DFT results

| Compound | Space group | Method | Result | measured |
|---|---|---|---|---|
| Ba4Sn5Ge2 | P2/m, No. 10 | DFT-r2SCAN | computed energy gap including spin-orbit interaction 0.00 eV | - |
| CuS2O7 | P-1, No. 2 | DFT-r2SCAN | stiffness matrix element C45 6.1 GPa; stiffness matrix element C46 -10.9 GPa; stiffness matrix element C56 -4.8 GPa | - |
| LiNbO3 | Amm2, No. 38 | DFT-r2SCAN | computed smallest direct band-gap energy Eg,dir 2.96 eV | LiNbO3 (R3c): smallest direct gap 3.9 eV (single crystal, 298 K, direct transition) |
| Ni2RhCu | Cm, No. 8 | DFT-r2SCAN | closest Ni–Cu contact distance 2.50 Å; first-neighbor distance r(Ni–Ni) 2.51 Å; closest Ni–Rh contact distance 2.52 Å | - |
| La3As5O12 | I-43m | DFT-HSE06 | computed smallest direct band-gap energy Eg,dir 4.27 eV; computed energy gap including spin-orbit interaction 4.10 eV | - |
| HfTa2Ru3 | P4/mmm, No. 123 | DFT-r2SCAN | site-projected magnetic moment of Hf -0.03 μ_B | - |
| RhIr5Ga6 | Cmmm | DFT-r2SCAN | average interband dielectric loss factor ε″ over the 800–2500 nm band 24 | - |
| Tl2Ag2PuSe4 | C2/m, No. 12 | r²SCAN+rVV10 | enthalpy of formation -0.78 eV per atom | - |